interstitial H near the interface of amorphous HfO2 on monolayer MoS2, 0.5 Å into the amorphous HfO2 from interface 2, bonded to 1 O at charge +1, bonded to 1 S at charge -1; TASK (remark: one site in one model; one charge is only metastable; the same calculation in HSE06 missed its lab check); energy separation from the monolayer MoS₂ VBM up to the (+1/-1) transition level 2.88 eV
an O vacancy near the interface of amorphous SiO2 on monolayer MoS2, 3.2 Å into the amorphous SiO2 from interface 2, at a site bonded to 2 Si; r²SCAN+rVV10 (remark: one site in one model; one charge is only metastable; not converged with the cell's size; the same calculation in HSE06 missed its lab check); energy separation from the monolayer MoS₂ VBM up to the (+2/+1) transition level -0.49 eV; energy separation from the monolayer MoS₂ VBM up to the (+2/0) transition level -0.79 eV